Simulation summary

compound	space group	theory	remark	volume [Å³ per atom]
β-indium monoselenide	P6<sub>3</sub>/mmc, No. 194	rev-vdW-DF2	-	31
AlIn<sub>3</sub>O<sub>6</sub>	R3, No. 146	PBE	-	12
HfZrS4	P-4m2	PBE	-	21
Ni<sub>4</sub>GeSi<sub>3</sub>	P2<sub>1</sub>, No. 4	GFN1-xTB (tight binding)	doubtful: it relaxed to a cell whose proportions differ from the given one's by over 8%	14